Calculations on La2Os2Zn (No. 71) with DFT-r2SCAN yield a shear modulus μ of 25 GPa and a Young's modulus of 70 GPa. Calculations on tetragonal CrB with DFT-r2SCAN yield a shear modulus μ of 243 GPa and a Young's modulus of 563 GPa. With r2SCAN+rVV10, we obtain for Pb2XeI2F2 (No. 139) a shear modulus μ of 11 GPa and a Young's modulus of 27 GPa. With DFT-r2SCAN, we obtain for RuOsB2 (No. 44) a shear modulus μ of 201 GPa and a Young's modulus of 507 GPa. With DFT-r2SCAN, we obtain for Sc2BeSi2 (No. 127) a shear modulus μ of 78 GPa and a Young's modulus of 187 GPa. With DFT-r2SCAN, we obtain for CeEuN2 (No. 123) a shear modulus μ of 81 GPa and a Young's modulus of 201 GPa. With DFT-r2SCAN, we obtain for PdTiS2 (No. 166) a shear modulus μ of 30 GPa and a Young's modulus of 80 GPa. With DFT-r2SCAN, we obtain for ZrNi4B (No. 191) a shear modulus μ of 96 GPa and a Young's modulus of 251 GPa. Calculations on La2Cu4O7 (No. 12) with r2SCAN+rVV10 yield a shear modulus μ of 37.9 GPa and a Young's modulus of 94.7 GPa. With DFT-r2SCAN, we obtain for Ba2PdO3 (No. 71) a shear modulus μ of 47 GPa and a Young's modulus of 122 GPa. Calculations on Rb4Cu4Br8Cl3 (No. 123) (no spin) with r2SCAN+rVV10 yield a shear modulus μ of 15.7 GPa and a Young's modulus of 41 GPa. Calculations on Ta2VRe (No. 225) with DFT-r2SCAN yield a shear modulus μ of 95.9 GPa and a Young's modulus of 250 GPa.